- Sr$_2$RuIO$_6$ (P$\bar{1}$): r2SCAN (remark: the magnetic order is undecided) maximum local magnetic moment 1.30 μB, spontaneous magnetization 0.08 T, magnitude of the spin polarization at the Fermi level 71 %, energy of the lowest non-ferromagnetic order relative to the ferromagnetic state -45 meV per magnetic atom
- Cu4PdO5 (Cccm): HSE06 maximum local magnetic moment 0.71 μB, spontaneous magnetization 0.00 T, energy of the lowest non-ferromagnetic order relative to the ferromagnetic state -17 meV per magnetic atom
- manganese cobaltite (P4$_1$22): r2SCAN+U maximum local magnetic moment 2.63 μB, spontaneous magnetization 0.48 T, energy of the lowest non-ferromagnetic order relative to the ferromagnetic state -35 meV per magnetic atom; vs lab value: Co2MnO4 (spinel, Fd-3m): saturation moment per atom 0.014 μB (0 K, approximate)
- LiCuMg$_3$Ni$_3$O$_8$ (C2/m): r2SCAN+U maximum local magnetic moment 1.68 μB, spontaneous magnetization 0.30 T, magnitude of the spin polarization at the Fermi level 46 %, energy of the lowest non-ferromagnetic order relative to the ferromagnetic state -65 meV per magnetic atom
- RuV$_2$O$_5$ (P2$_1$/c): HSE06 maximum local magnetic moment 0.96 μB, spontaneous magnetization 0.29 T, energy of the lowest non-ferromagnetic order relative to the ferromagnetic state 5 meV per magnetic atom
- Cu$_{15}$O$_{12}$(AsO$_4$)$_2$ (P$\bar{1}$): r2SCAN maximum local magnetic moment 0.65 μB
- Ni$_2$MoSe$_5$ (P$\bar{3}$m1): r2SCAN+rVV10 maximum local magnetic moment 0.59 μB, spontaneous magnetization 0.00 T, magnitude of the spin polarization at the Fermi level 0.00 %, energy of the lowest non-ferromagnetic order relative to the ferromagnetic state -17 meV per magnetic atom
- molybdenum trifluoride (R$\bar{3}$c): r2SCAN+U maximum local magnetic moment 1.75 μB, spontaneous magnetization 0.00 T, energy of the lowest non-ferromagnetic order relative to the ferromagnetic state -12 meV per magnetic atom; vs lab value: ordered moment 3 μB (rhombohedral VF3 type, for Mo, approximate, neutron diffraction)
- Re$_3$Fe$_2$B (P6$_3$/mmc): r2SCAN maximum local magnetic moment 2.70 μB, spontaneous magnetization 0.00 T, magnitude of the spin polarization at the Fermi level 0.00 %, energy of the lowest non-ferromagnetic order relative to the ferromagnetic state -119.9 meV per magnetic atom
- Mn2Au2Te (C2/m): r2SCAN+rVV10 maximum local magnetic moment 4.28 μB, spontaneous magnetization 0.00 T, magnitude of the spin polarization at the Fermi level 0.00 %, energy of the lowest non-ferromagnetic order relative to the ferromagnetic state -43 meV per magnetic atom
- tetragonal Na4LiV2MnH12 (P4/mmm, tetragonal): r2SCAN+rVV10 (remark: the magnetic order is undecided) maximum local magnetic moment 3.61 μB, spontaneous magnetization 0.00 T, magnitude of the spin polarization at the Fermi level 0.00 %, energy of the lowest non-ferromagnetic order relative to the ferromagnetic state -1 meV per magnetic atom
- BiCrBPTe$_6$ (P1): r2SCAN+rVV10 (remark: the magnetic order is undecided) maximum local magnetic moment 3.19 μB, spontaneous magnetization 0.11 T, magnitude of the spin polarization at the Fermi level 80 %, energy of the lowest non-ferromagnetic order relative to the ferromagnetic state 0.0 meV per magnetic atom